Computed values

gallium aluminum oxide GaAlO₃ (Pmn2₁), (100) surface plane, 9.2 Å film by GGA-PBE (remark: doubtful: the cells may differ in a second way, such as a distortion that only some of them made, so their differences needn't come from the stated change) => IP 6.80 eV
silver phosphide AgP₂ (P2₁/c), (001) surface plane, 18.1 Å film by r2SCAN+D4 => IP 5.26 eV
Bi₂Sb₂Se₃Te₃, isolated sheet by HSE => IP 5.67 eV
Al₄P₃As(112̄0) surface (R3m), 3.9 Å film by PBE+D3 => IP 6.16 eV
lead tin sulfide PbSnS₂ (Amm2), (010) surface plane, 8.2 Å film by HSE06@PBE => IP 5.57 eV
α-quartz GeO₂(0001) surface (P3₂21), 7.7 Å film by GGA-PBE => IP 8.21 eV
Bi3Sb3Se4Te5 (Cm), sheet, 1 layer by PBE+D3(BJ) (remark: doubtful) => IP 5.12 eV
magnesium zinc oxide MgZnO₂ (R3̄m), (101̄0) surface plane, 5.3 Å film by HSE06@PBE => IP 6.25 eV
Cd₂SeTe(112̄0) surface (P3m1), 6.7 Å film by GGA-PBEsol => IP 5.62 eV
zircon-type BNbO₄(110) surface, 6.6 Å film by GGA-PBEsol => IP 7.88 eV
In5GaSe4S2 (Cm), sheet, 2 layers by HSE06@PBE (remark: doubtful) => IP 6.10 eV
Sr2HfZrO6 (P21/c), (001) surface, 5.9 Å film by HSE06@PBE => IP 6.20 eV